MoW₃Se₈ (space group Pmm2), -1.6% uniaxial strain along [100]; rev-vdW-DF2; hole mass (harmonic mean over directions) 0.979 m_e; energy relative to the unstrained cell 3.220 meV/atom; uniaxial stress, positive in tension -3.089 GPa
As₃N₅ (space group Imm2), -2.4% biaxial strain in the (100) plane; r2SCAN meta-GGA; hole mass (harmonic mean over directions) 1.388 m_e; energy relative to the unstrained cell 8.581 meV/atom; mean in-plane stress, positive in tension -4.917 GPa
MgCaAsI (space group Pmm2); DFT (PBEsol) (remark: doubtful); hole mass (harmonic mean over directions) 1.867 m_e
AlGaIn₂O₆ (space group P6̄m2), -2.25% biaxial strain in the (0001) plane, other dimensions held; PBE+D3 (remark: doubtful); hole mass (harmonic mean over directions) 2.044 m_e
Si₂O₃H₂ (space group R3̄), +2.4% uniaxial strain along [0001]; r2SCAN+D3(BJ) (remark: doubtful); hole mass (harmonic mean over directions) 6.307 m_e
Sn2SO5 (space group C2/m); r2SCAN meta-GGA; hole mass (harmonic mean over directions) 1.282 m_e
Cr₂AgK₃O₈ (space group P3̄m1); r2SCAN meta-GGA (remark: doubtful); hole mass (harmonic mean over directions) 5.930 m_e
2H-MoTe2 (space group P63/mmc), +3.6% uniaxial strain along [1-100]; rVV10; hole mass (harmonic mean over directions) 1.237 m_e; energy relative to the unstrained cell 10.20 meV/atom; uniaxial stress, positive in tension 3.340 GPa
Cd5S3Se2 (space group R3m); PBE+D4; hole mass (harmonic mean over directions) 0.272 m_e
titanium orthosilicate (space group P2); DFT (PBE) (remark: doubtful); hole mass (harmonic mean over directions) 2.232 m_e
AlGa₃In₂N₆ (space group P3m1), -0.8% biaxial strain in the (11-20) plane; DFT (PBE); hole mass (harmonic mean over directions) 0.423 m_e; energy relative to the unstrained cell 1.594 meV/atom; mean in-plane stress, positive in tension -2.483 GPa
Zn₃CdTe₄ (space group P3m1), +2.4% biaxial strain in the (0001) plane; DFT (PBEsol); hole mass (harmonic mean over directions) 0.210 m_e; energy relative to the unstrained cell 8.954 meV/atom; mean in-plane stress, positive in tension 2.052 GPa